Compound & Case & Functional & Remark & Result \\
\hline
Si₃₆F₈O₆₈ model of FSG (SiOF) containing 7 atom % F & reaction Si-O + HBr → Si-Br + H-O of one molecule with one Si-O bond, at one 1.63 Å bond picked for a low product, with the attacked Si bonded to 4 O, and the leaving O to 2 Si at an angle of 128° to the bond & r²SCAN on r²SCAN+rVV10 geometries & barely checked against measurements; the glass is a bond-switching model; probably about 0.2 eV too low, to judge by coupled cluster on molecules; the highest of 2 saddles & transition-state energy (relative to the free gas and the empty glass) 2.69 eV; activation barrier (from the molecule's lowest state beside the bond) 2.23 eV \\
hexagonal La₂O₃ & O-site C, charge 0, spin 1, on the O site with 6 La at a mean 2.73 Å, about C2h symmetry, nucleus: La with 7 O at 2.36 to 2.74 Å, 5.14 Å from the atom with the most spin, mean of 4 alike & r²SCAN on HSE06 geometries & the isotropic part lacks core polarization & isotropic ¹³⁹La hyperfine coupling a 3.29 MHz; axial ¹³⁹La hyperfine coupling b (A∥ = a + 2b) 0.37 MHz \\
initially clean Al(100) surface with F at a coverage of 3.1 × 10¹⁴ cm⁻² & recoil ejection of AlF from the surface, kick along the outward normal to the group AlF as a whole, which has 3 Al-F bonds to the surface and whose Al lies 1.62 Å below the highest atom, 1.27 nm² cell at 0 K, one trajectory after a recoil of 8.665 eV, the departing fragment being the kicked atoms with any ligands that hung on them, less any that have broken away & r²SCAN molecular dynamics & - & kinetic energy of the departing fragment along the normal (at 8.83 fs) 6.98 eV; kinetic energy of the departing fragment along the normal (at 20.6 fs) 3.55 eV; kinetic energy of the departing fragment along the normal (at 35.71 fs) 1.08 eV; kinetic energy of the departing fragment along the normal (at 182.38 fs) 1.78 eV; kinetic energy of the departing fragment along the normal (at 199.02 fs) 1.37 eV; kinetic energy of the departing fragment along the normal (at 335.87 fs) 0.23 eV \\
gaseous Mg(NCO)2 & name: bis(isocyanato)magnesium & G0W0@ωB97X-D3(BJ)//ωB97X-D3(BJ) & - & binding energy of occupied level 1 (counted from the highest, with levels of like energy grouped) 11.0 eV \\
α-cristobalite SiO2(101) with 4.9 single silanols per nm² & band of the torsion of OH bonded to Si (mixed with the skeletal bend at C bonded to three C and Ru; one mode per cell) at the reacting site after the step O-H* + Ru(EtCp)(dmpd) → O-Ru(dmpd)* + EtCpH (dmpd = 2,4-dimethylpentadienyl), 1.6 nm² cell & DFT (PBEsol) & not checked against measurements; the product may have lower forms; less sure, as it couples to atoms that were held; rough, from few k-points & infrared intensity (per cell, summed over both in-plane directions) 33 km/mol \\
LiF(100) surface & ligand transfer F* + SiI(CH3)3 → I* + SiF(CH3)3, which hands I to a top Li atom (originally bonded to 5 F), 1.18 nm² cell & RPBE//r²SCAN+rVV10 & r2SCAN+rVV10 missed its lab check on barriers & activation barrier (from the adsorbed state) 1.56 eV; transition-state energy (relative to the separated reactants) 1.87 eV; reverse barrier (from the adsorbed products) 0.92 eV \\
amorphous In-Ga-Zn oxide (In:Ga:Zn = 1:3:6) & Zn atom (bonded to 4 O at 1.92 to 2.08 Å), defect-free, quenched sample 5 & r²SCAN with semicore states & such values missed their lab check; a learned potential made the glass & quadrupole coupling C_Q of ⁶⁷Zn 21.7 MHz \\
pre-abstraction complex for RhH(CO)₄ + NH₂ → Rh(CO)₄ + NH₃ (gas phase) & doublet & PBE0-D3(BJ)//ωB97X-D3(BJ) & not checked against measurements & enthalpy at 298 K relative to the separated reactants -6.9 kJ/mol \\